When thulium dititanate in Fd-3m is calculated with r2SCAN, the Pugh's ductility index (B/G) is 1.84, the longitudinal wave speed cL is 7.09 km s⁻¹, the transverse elastic wave velocity vt is 3.98 km s⁻¹, the average elastic wave velocity vm is 4.43 km s⁻¹, the Debye temperature θD is 587 K and the minimum lattice thermal conductivity is 1.7 W/(m K).
When ZnHf5 in P4/mmm is calculated with r2SCAN, the volume-specific absorption cross-section σ_abs/V of a small sphere in H₂O (400–700 nm) is 17 μm²/μm³ and the volume-specific absorption cross-section σ_abs/V of a small sphere in H₂O (700–1350 nm) is 5.8 μm²/μm³.
When Mg2ScLa3 in Cmmm is calculated with r2SCAN, the saturation magnetization is 0.016 T and the spin polarization P at the Fermi energy is 6 %.
We ran HSE06 on GeV(BO3)2 in R-3 and found that its computed minimum direct energy gap is 3.23 eV.
When AuAgRhSc in Pmmm is calculated with r2SCAN, the elastic constant C11 is 223 GPa, the elastic constant C12 is 126 GPa, the elastic constant C13 is 119 GPa, the elastic constant C22 is 217 GPa, the elastic constant C23 is 109 GPa and the elastic constant C33 is 210 GPa.
We ran r2SCAN on Ti2NiAl in I4/mmm and found that its plasma energy ħω_p is 2.73 eV, its Fermi velocity vF (rms) is 2.41 ×10⁵ m/s, its figure of merit ρ0λ is 17.3 ×10⁻¹⁶ Ω m², its plasma frequency along the direction where it is lowest is 1.98 eV, its maximum plasma frequency is 3.03 eV and its ρλ product along the best axis is 14.4 ×10⁻¹⁶ Ω m².
We ran r2SCAN on GaZn2Rh4Zr in P4/mmm and found that its number of 4d electrons per zirconium atom in filled states is 3.0, its DOS-weighted average of E − EF over occupied Zr 4d states is -3.12 eV, its number of 4d electrons per rhodium atom in filled states is 8.5, its DOS-weighted average of E − EF over occupied Rh 4d states is -2.57 eV, its number of 3d electrons per zinc atom in filled states is 10 and its DOS-weighted average of E − EF over occupied Zn 3d states is -7.12 eV.
When Ba4ZrTi3O12 in I4mm is calculated with r2SCAN, the number of 2p electrons per oxygen atom in filled states is 5.1 and the DOS-weighted average of E − E_VBM over occupied O 2p states is -2.05 eV.
When ThSiTe in I4/mmm is calculated with r2SCAN+rVV10, the reflectance at a wavelength of 450 nm is 48 %, the reflectance at a wavelength of 550 nm is 40 %, the reflectance at a wavelength of 633 nm is 36 % and the reflectance at a wavelength of 650 nm is 36 %.
When Ga2MgAs2 in R-3m is calculated with r2SCAN, the NN Ga–Ga separation is 2.45 angstrom, the shortest Ga–As distance is 2.50 angstrom and the shortest Mg–As distance is 2.83 angstrom.
When TmMoO4Cl in C2/m is calculated with r2SCAN, the unsigned quadrupole coupling constant (QCC) of Cl is 8.39 MHz and the highest nuclear quadrupole resonance frequency of chlorine is 4.34 MHz.
When Ga4AuCu3La2 in P-4m2 is calculated with r2SCAN, the DOS at EF with SOC is 0.59 per eV per atom.